First-principles data

Calculations on TiBr4 adsorbed on amorphous SiO2 surface bearing 4.1 OH groups per nm² (1.45 nm² cell) with transition-state theory on optB88-vdW//r2SCAN+rVV10 (remark: not checked against measurements; one patch of a glass that a learned potential made; the reference surface relaxed to a lower form; the slab has a lower form) yield an activation energy for molecular desorption from the Arrhenius equation at 250 °C of 0.66 eV, a log10 of the rate constant for non-dissociative desorption in s⁻¹ at 150 °C of 9.5, a log10 of the rate constant for non-dissociative desorption in s⁻¹ at 250 °C of 11.0, a log10 of the rate constant for non-dissociative desorption in s⁻¹ at 350 °C of 12.0 and a log10 of the rate constant for non-dissociative desorption in s⁻¹ at 450 °C of 12.7. Calculations on pyridine adsorbed on beta-Si3N4 (0001) with 6.0 OH and 6.0 NH groups per nm² (1.50 nm² cell) with transition-state theory on r2SCAN+rVV10 (remark: not checked against measurements; the slab has a lower form) yield an activation energy for molecular desorption from the Arrhenius equation at 250 °C of 0.70 eV, a log10 of the pre-exponential factor for molecular desorption in s⁻¹ at 250 °C of 16.4, a log10 of the rate constant for non-dissociative desorption in s⁻¹ at 150 °C of 8.0, a log10 of the rate constant for non-dissociative desorption in s⁻¹ at 250 °C of 9.6, a log10 of the rate constant for non-dissociative desorption in s⁻¹ at 350 °C of 10.7 and a log10 of the rate constant for non-dissociative desorption in s⁻¹ at 450 °C of 11.4. With transition-state theory on optB88-vdW//r2SCAN+rVV10, we obtain for bis(ethylcyclopentadienyl)ruthenium adsorbed on a full inhibitor layer of acetic acid (bound by AcOH + OH* → C2H3O2* + H2O; 6.7 per nm²), less one molecule per cell, on amorphous HfO2 with 6.7 OH per nm² (1.19 nm² cell) (remark: not checked against measurements; one patch of a glass that a learned potential made; with estimated vibrations) an activation energy for molecular desorption from the Arrhenius equation at 250 °C of 0.75 eV, a log10 of the rate constant for non-dissociative desorption in s⁻¹ at 150 °C of 9.3, a log10 of the rate constant for non-dissociative desorption in s⁻¹ at 250 °C of 11.0 and a log10 of the rate constant for non-dissociative desorption in s⁻¹ at 350 °C of 12.2. Calculations on TiCl4 adsorbed on a full inhibitor layer of butanethiol (bound by BuSH → C4H9S* + ½ H2; 5.7 per nm²), less one molecule per cell, on clean Ru(0001) surface (1.57 nm² cell) with transition-state theory on optB88-vdW//r2SCAN+rVV10 (remark: not checked against measurements; each molecule is taken to wait as the bound ion; it binds more strongly between the inhibitors; the adsorbed precursor is ionized, so this holds only at about one per cell; with estimated vibrations) yield an activation energy for molecular desorption from the Arrhenius equation at 250 °C of 0.96 eV, a log10 of the rate constant for non-dissociative desorption in s⁻¹ at 150 °C of 4.8, a log10 of the rate constant for non-dissociative desorption in s⁻¹ at 250 °C of 7.0 and a log10 of the rate constant for non-dissociative desorption in s⁻¹ at 350 °C of 8.4. With transition-state theory on optB88-vdW//r2SCAN+rVV10, we obtain for (cyclopentadienyl)trimethoxohafnium adsorbed on a full inhibitor layer of aniline (bound by aniline → C6H6N* + ½ H2; 2.0 per nm²) on clean W(110) surface (1.48 nm² cell) (remark: not checked against measurements; with estimated vibrations) an activation energy for molecular desorption from the Arrhenius equation at 250 °C of 1.07 eV, a log10 of the rate constant for non-dissociative desorption in s⁻¹ at 150 °C of 5.6, a log10 of the rate constant for non-dissociative desorption in s⁻¹ at 250 °C of 8.0 and a log10 of the rate constant for non-dissociative desorption in s⁻¹ at 350 °C of 9.7. Calculations on dicarbonyl(methylcyclopentadienyl)(nitrosyl)molybdenum adsorbed on amorphous Al2O3 surface bearing 7.2 OH groups per nm² (1.11 nm² cell) with transition-state theory on ωB97M-V//r2SCAN+rVV10 (remark: not checked against measurements; one patch of a glass that a learned potential made; the slab has a lower form) yield an activation energy for molecular desorption from the Arrhenius equation at 250 °C of 1.16 eV, a log10 of the rate constant for non-dissociative desorption in s⁻¹ at 150 °C of 4.6, a log10 of the rate constant for non-dissociative desorption in s⁻¹ at 250 °C of 7.3, a log10 of the rate constant for non-dissociative desorption in s⁻¹ at 350 °C of 9.1 and a log10 of the rate constant for non-dissociative desorption in s⁻¹ at 450 °C of 10.3. With transition-state theory on rev-vdW-DF2//r2SCAN+rVV10, we obtain for Mo(CO)6 adsorbed on a full inhibitor layer of benzotriazole (bound by benzotriazole → C6H5N3*; 2.0 per nm²) on bare Mo(110) (1.54 nm² cell) (remark: not checked against measurements; with estimated vibrations) an activation energy for molecular desorption from the Arrhenius equation at 250 °C of 0.39 eV, a log10 of the rate constant for non-dissociative desorption in s⁻¹ at 150 °C of 11.7 and a log10 of the rate constant for non-dissociative desorption in s⁻¹ at 250 °C of 12.7. With transition-state theory on ωB97M-V//r2SCAN+rVV10, we obtain for SiH4 adsorbed on Ge(100)-(2×1), with one H on each dimer atom (1.28 nm² cell) (remark: not checked against measurements) an activation energy for molecular desorption from the Arrhenius equation at 250 °C of 0.17 eV, a log10 of the rate constant for non-dissociative desorption in s⁻¹ at 150 °C of 11.7, a log10 of the rate constant for non-dissociative desorption in s⁻¹ at 250 °C of 12.1, a log10 of the rate constant for non-dissociative desorption in s⁻¹ at 350 °C of 12.4 and a log10 of the rate constant for non-dissociative desorption in s⁻¹ at 450 °C of 12.5. Calculations on pentanenitrile adsorbed on bare Cu(111) (0.88 nm² cell) with transition-state theory on rev-vdW-DF2//r2SCAN+rVV10 (remark: this method missed its lab check on desorption) yield an activation energy for molecular desorption from the Arrhenius equation at 250 °C of 0.62 eV, a log10 of the rate constant for non-dissociative desorption in s⁻¹ at 150 °C of 9.7, a log10 of the rate constant for non-dissociative desorption in s⁻¹ at 250 °C of 11.1, a log10 of the rate constant for non-dissociative desorption in s⁻¹ at 350 °C of 12.1 and a log10 of the rate constant for non-dissociative desorption in s⁻¹ at 450 °C of 12.7. With transition-state theory on optB88-vdW//r2SCAN+rVV10, we obtain for MoO2Cl2 adsorbed on a full inhibitor layer of aniline (bound by aniline → C6H6N* + ½ H2; 2.0 per nm²), less one molecule per cell, on bare Co(0001) (1.47 nm² cell) (remark: not checked against measurements; with estimated vibrations) an activation energy for molecular desorption from the Arrhenius equation at 400 °C of 2.59 eV, a log10 of the rate constant for non-dissociative desorption in s⁻¹ at 250 °C of -7.8, a log10 of the rate constant for non-dissociative desorption in s⁻¹ at 400 °C of -2.2 and a log10 of the rate constant for non-dissociative desorption in s⁻¹ at 550 °C of 1.3. Calculations on diethyl sulfide adsorbed on bare TiN(100) slab (1.16 nm² cell) with transition-state theory on r2SCAN+rVV10 (remark: not checked against measurements) yield an activation energy for molecular desorption from the Arrhenius equation at 250 °C of 0.97 eV, a log10 of the pre-exponential factor for molecular desorption in s⁻¹ at 250 °C of 16.8, a log10 of the rate constant for non-dissociative desorption in s⁻¹ at 150 °C of 5.2, a log10 of the rate constant for non-dissociative desorption in s⁻¹ at 250 °C of 7.4, a log10 of the rate constant for non-dissociative desorption in s⁻¹ at 350 °C of 8.9 and a log10 of the rate constant for non-dissociative desorption in s⁻¹ at 450 °C of 10.0. With transition-state theory on HSE06-D3(BJ)//r2SCAN+rVV10, we obtain for tetrakis(dimethylamido)hafnium adsorbed on a full inhibitor layer of aniline (bound by aniline + OH* → C6H6N* + H2O; 2.3 per nm²), less one molecule per cell, on hydroxylated monoclinic ZrO2(-111), with 4.5 bridging OH per nm² (1.33 nm² cell) (remark: not checked against measurements; with estimated vibrations) an activation energy for molecular desorption from the Arrhenius equation at 250 °C of 1.25 eV, a log10 of the rate constant for non-dissociative desorption in s⁻¹ at 150 °C of 4.2, a log10 of the rate constant for non-dissociative desorption in s⁻¹ at 250 °C of 7.0 and a log10 of the rate constant for non-dissociative desorption in s⁻¹ at 350 °C of 9.0. Calculations on tricarbonyl(trimethylenemethane)ruthenium adsorbed on a full inhibitor layer of (dimethylamino)trimethylsilane (bound by SiMe3(NMe2) → SiC5H14N* + ½ H2; 1.8 per nm²), less one molecule per cell, on clean Pt(111) surface (1.67 nm² cell) with transition-state theory on r2SCAN+rVV10 (remark: not checked against measurements; with estimated vibrations) yield an activation energy for molecular desorption from the Arrhenius equation at 250 °C of 4.08 eV, a log10 of the pre-exponential factor for molecular desorption in s⁻¹ at 250 °C of 18.9, a log10 of the rate constant for non-dissociative desorption in s⁻¹ at 150 °C of -29.7, a log10 of the rate constant for non-dissociative desorption in s⁻¹ at 250 °C of -20.4 and a log10 of the rate constant for non-dissociative desorption in s⁻¹ at 350 °C of -14.1.